1. MnB₄ (Pnnm), no spin: GGA-PBEsol (remark: doubtful: it includes the strain energy of another functional's geometry) energy difference ΔE with respect to the ferromagnetically initialised state 30.13 meV per Mn atom
2. Mn2HgTe3 (I-4m2), spins alternating (100) planes: GGA-PBE (remark: doubtful: it includes the strain energy of another functional's geometry) energy difference ΔE with respect to the ferromagnetically initialised state -81.60 meV per Mn atom
3. Sr2MnO3Cl (P4/nmm), no spin: rSCAN (remark: doubtful: it includes the strain energy of another functional's geometry) energy difference ΔE with respect to the ferromagnetically initialised state 2182 meV per Mn atom
4. KMnH3 (Pm-3m), no spin: r²SCAN (remark: doubtful: it includes the strain energy of another functional's geometry) energy difference ΔE with respect to the ferromagnetically initialised state 2269 meV per Mn atom
5. MnO₂ (Pa3̄), no spin: GGA-PBEsol energy difference ΔE with respect to the ferromagnetically initialised state 464.1 meV per Mn atom
6. Mn₂GaAlSn₂ (P4mm), spins alternating (100) planes: LAK (remark: doubtful: it includes the strain energy of another functional's geometry) energy difference ΔE with respect to the ferromagnetically initialised state -35.59 meV per Mn atom
7. ScMn₆Sn₆ (P6/mmm), no spin: LDA (VWN) (remark: doubtful: it includes the strain energy of another functional's geometry) energy difference ΔE with respect to the ferromagnetically initialised state 281.2 meV per Mn atom
8. Mn₂GaAl (Pmmm), spins alternating (001) planes: LDA (remark: doubtful: it includes the strain energy of another functional's geometry) energy difference ΔE with respect to the ferromagnetically initialised state 210.5 meV per Mn atom
9. α-MnSO₄, no spin: r²SCAN energy difference ΔE with respect to the ferromagnetically initialised state 3341 meV per Mn atom
10. BaSrMn2O5 (Pmc21), spins alternating (010) planes: GGA-PBEsol (remark: doubtful: it includes the strain energy of another functional's geometry) energy difference ΔE with respect to the ferromagnetically initialised state -7.30 meV per Mn atom
11. InScMn₂O₆ (P3̄m1), no spin: GGA-PBE (remark: doubtful: it includes the strain energy of another functional's geometry) energy difference ΔE with respect to the ferromagnetically initialised state 1523 meV per Mn atom
12. MnSe (F4̄3m), spins alternating (111) planes: GGA-PBE (remark: doubtful: it includes the strain energy of another functional's geometry) energy difference ΔE with respect to the ferromagnetically initialised state -252.4 meV per Mn atom